Calculated properties

orthorhombic titanium disilicide (space group Cmcm, orthorhombic), interstitial I diffusion, in its stable configuration I displaces Si and occupies its site, along [001], where diffusion is fastest, I2 pressure of 1 bar, dilute limit assumed, compound formation neglected by RPBE + harmonic transition-state theory on rescaled r2SCAN geometries and vibrations (remark: not checked against measurements; the lowest interstitial has a host atom off its site, which may take a high barrier to reach; the small cell strains the interstitial, raising its energy; the small cell strains the saddle, raising its energy; a lower path may have been missed; reaching this path from the most stable site may cost more) => log10 of the permeability in atoms/(m s) (100 °C) -126.8, log10 of the permeability in atoms/(m s) (400 °C) -62.8, log10 of the permeability in atoms/(m s) (800 °C) -33.0
tetragonal Ru2Al3 (space group I4/mmm, tetragonal), interstitial Br diffusion, in the (001) plane, along the fastest direction, HBr and H2 at 1 bar each, hypothetical dilute solid solution with no compound phases by r2SCAN+rVV10 + harmonic transition-state theory on rescaled r2SCAN geometries and vibrations (remark: not checked against measurements; the small cell strains the interstitial, raising its energy; the small cell strains the saddle, raising its energy; reaching this path from the most stable site may cost more) => log10 of the permeability in atoms/(m s) (100 °C) -103.3, log10 of the permeability in atoms/(m s) (400 °C) -49.8, log10 of the permeability in atoms/(m s) (800 °C) -24.9
hexagonal pentatitanium trisilicide (space group P63/mcm, hexagonal), interstitial He diffusion, along the fastest direction [001], He pressure of 1 bar, assuming a dilute solution and no compound formation by r2SCAN+rVV10 + harmonic transition-state theory on rescaled r2SCAN geometries and vibrations (remark: not checked against measurements) => log10 of the permeability in atoms/(m s) (100 °C) -18.7, log10 of the permeability in atoms/(m s) (400 °C) -2.7, log10 of the permeability in atoms/(m s) (800 °C) 4.8
tetragonal Ta4N5 (space group I4/m, tetragonal), interstitial O diffusion, along the fastest direction [001], p(O2) = 1 bar, assuming a dilute solution and no compound formation by RPBE + harmonic transition-state theory on rescaled r2SCAN geometries and vibrations (remark: not checked against measurements) => log10 of the permeability in atoms/(m s) (100 °C) -22.2, log10 of the permeability in atoms/(m s) (400 °C) -4.5, log10 of the permeability in atoms/(m s) (800 °C) 3.8
cubic hafnium mononitride (space group Fm-3m, cubic), interstitial He diffusion, He partial pressure 1 bar, ideal dilute solution model, compounds not considered by r2SCAN+rVV10 + harmonic transition-state theory on rescaled r2SCAN geometries and vibrations (remark: not checked against measurements) => log10 of the permeability in atoms/(m s) (100 °C) -58.7, log10 of the permeability in atoms/(m s) (400 °C) -25.4, log10 of the permeability in atoms/(m s) (800 °C) -9.9
TiC (space group Fm-3m), F migration by the interstitial mechanism, at rest F takes a site of C and pushes that atom out, under 1 bar each of HF and H2, as if the solution stayed dilute and no compound formed by RPBE + harmonic transition-state theory on rescaled r2SCAN geometries and vibrations (remark: not checked against measurements; one saddle of the network is mostly a move of host atoms, with an assumed prefactor; a lower path may have been missed) => log10 of the permeability in atoms/(m s) (100 °C) -63.1, log10 of the permeability in atoms/(m s) (400 °C) -26.6, log10 of the permeability in atoms/(m s) (800 °C) -9.6